SrYAl$_{4}$ (#216) by hybrid DFT (HSE06) (remark: without LO-TO splitting) => highest zone-center phonon frequency 344 cm-1
Y2Ru2GeSi (P4mm), at 4 GPa by DFT (r2SCAN) => density of states within about 0.2 eV of the Fermi level 0.600 states/eV per atom
MgHg3SSe2Te (Cm), +2.4% biaxial strain in the (100) plane, other dimensions held by rMGGAC => calculated band gap 0.98 eV
W3V (Cmcm) by vdW-DF-C09 => density of states within about 0.2 eV of the Fermi level 0.400 states/eV per atom
ZrMoS$_{2}$Te$_{2}$ (#156) by DFT-LDA => density of states within about 0.2 eV of the Fermi level 0.541 states/eV per atom
CaZn$_{2}$Al (#166), in the unit cell of CaCu$_{2}$Al by r2SCAN+D3(BJ) => density of states within about 0.2 eV of the Fermi level 0.393 states/eV per atom, mean Fermi velocity 7.491 10⁵ m/s
HgTe (#216), under biaxial strain of +2.4% in the (001) plane, other dimensions fixed by WC => lowest optical phonon at the zone centre (negative if imaginary) 117.9 cm⁻¹
ordered LiCl$_{0.5}$Br$_{0.5}$ (#166) by DFT (PBEsol) => static dielectric constant 12.3
K2AgAuH6 (I4/mmm) by MN15-L => hole mass (harmonic mean over directions) 0.364 m_e
ScPb2NbO6 (Amm2) by DFT (PBEsol) => hole mass (harmonic mean over directions) 0.569 m_e, shear modulus (Hill average) 49.16 GPa, Young's modulus (Hill average) 128.2 GPa, Poisson's ratio (Hill average) 0.304, longitudinal speed of sound in a polycrystal 4.719 km/s
Zr$_{3}$IrAu$_{2}$Zn$_{3}$ (#189) by MACE-MPA-0 (machine-learned potential) (remark: without LO-TO splitting) => highest zone-center phonon frequency 185 cm-1
Ba$_{4}$OSe$_{3}$ (#166) by DFT (PBEsol) (remark: without LO-TO splitting) => highest zone-center phonon frequency 265 cm-1
HfSeH2 (R-3m) by rVV10 => lowest optical phonon at the zone centre (negative if imaginary) 41.02 cm⁻¹
Ti2MoAlN2 (Imm2), at 12 GPa by DFT (PBEsol) => calculated band gap 0.00 eV
CuAl$_{7}$ (#47) by EAM (force field) => volume 16.1 Å³/atom
K$_{2}$GeH$_{6}$ (#164), in the unit cell of K$_{2}$SiH$_{6}$ by DD-RSH-CAM => calculated smallest direct gap 3.319 eV
ordered Sc$_{0.5}$Al$_{0.5}$N (#160) by MACE-MPA-0 (machine-learned potential) => formation energy -1.45 eV/atom
ordered TiTa$_{0.5}$Nb$_{0.5}$C$_{2}$ (#25) by DFT (PBEsol) => phonon-limited resistivity at 300 K 16.2 μΩ cm
TaAl (#187) by DFT (r2SCAN) => elastic Debye temperature 405.3 K
AuAgSn (#129) by AM05 => calculated band gap 0.00 eV
Ru$_{2}$CoAl$_{3}$ (#123) by r2SCAN+rVV10 => calculated band gap 0.00 eV
LiLaCoAl$_{2}$ (#123) by DFT (r2SCAN) => density 4.460 g/cm³, mean distance to the nearest neighbour 2.467 Å, lattice constant a 4.520 Å, lattice constant c 4.715 Å, mean distance from the Li site to its 2 nearest neighbours 2.358 Å
KTlO (#166) by vdW-DF3-opt1 => mean electron effective mass 0.29 m_e
Rb4I3BrF4 (Amm2) by DFT (r2SCAN) (remark: without LO-TO splitting) => highest zone-center phonon frequency 266 cm-1